Simulation summary

Within PET-OMAD-S (machine-learned potential), orthorhombic BeHg2Zn2S5 (space group C222_1) is found to have a softest optical mode frequency at q = 0 (negative if unstable) of 15.70 cm^-1.
WV2S4Se2 (space group P-6m2) was studied in HSE06+D3(BJ), where its total magnetic moment per atom equals 0.23 μ_B/atom.
Within DFT-PBEsol, monoclinic RbRh3O6 (space group C2/m) is found to have a density of 5.179 g/cm^3, an average nearest-neighbour interatomic distance of 2.090 angstrom, a cell length a of 5.298 angstrom, a b lattice parameter of 9.173 angstrom, a cell parameter along the c axis of 6.698 angstrom and an angle β between the conventional lattice vectors a and c of 105.1 degrees.
Within SevenNet-0 (machine-learned potential), D023 MnPd3 (biaxial ε∥ = -3%, (001) plane) is found to have a strain energy per atom of 9.099 meV/atom and an average in-plane stress (tensile positive) of -3.512 GPa.
tetragonal Y2RePt3Si4 (space group P-4m2) (biaxial ε∥ = +3%, (001) plane) was studied in HISS, where its density of states within about 0.2 eV of the Fermi energy equals 0.280 states/eV per atom, its strain energy per atom equals 26.07 meV/atom and its average in-plane stress (tensile positive) equals 8.116 GPa.
Within DFT (r2SCAN), tetragonal TiNi2Zn (space group P4/mmm) is found to have a density of 7.662 g/cm^3, an average nearest-neighbour interatomic distance of 2.535 angstrom, a cell length a of 2.996 angstrom, a cell parameter along the c axis of 5.567 angstrom and a ⟨d⟩ from the Zn site to its 14 NNs of 2.703 angstrom.
Within r²SCAN+D4, a sheet of CuCl2 is found to have a total magnetic moment per atom of 0.33 μ_B/atom.
Within DFT (r2SCAN), monoclinic CaNb2Se6 (space group C2/m) is found to have a density of 4.586 g/cm^3, an average nearest-neighbour interatomic distance of 2.491 angstrom, a cell length a of 12.55 angstrom, a b lattice parameter of 4.838 angstrom, a cell parameter along the c axis of 9.235 angstrom and an angle β between the conventional lattice vectors a and c of 115.4 degrees.
monoclinic Hf2Pd3Au4 (space group C2/m) (+2.4% axial strain along [010] at fixed cross-section) was studied in DFT (r2SCAN), where its density of states within about 0.2 eV of the Fermi energy equals 0.322 states/eV per atom, its strain energy per atom equals 6.806 meV/atom and its uniaxial tensile stress (negative in compression) equals 5.178 GPa.
tetragonal Fe3Zn (space group I4/mmm) was studied in DFT (r2SCAN) (remark: doubtful: it relaxed to a cell whose proportions differ from the given one's by over 8%), where its density of states within about 0.2 eV of the Fermi energy equals 0.665 states/eV per atom, its mean Fermi velocity ⟨vF⟩ equals 3.918 10⁵ m/s, its DOS spin polarization near EF equals -60.92 %, its largest single-site spin moment (m_max) equals 2.777 Bohr magnetons and its energy relative to the Fm-3m phase equals -3.52 meV/atom.
orthorhombic Y2NiPdAs2 (space group Pmc2_1) was studied in DFT-PBEsol, where its volume equals 18.5 Å³ per atom.
monoclinic C5H5Cl3Ti (space group P2_1/m) (pressurized to 1 GPa) was studied in HSE06+D3(BJ) (remark: doubtful), where its average electron effective mass equals 3.59 mₑ.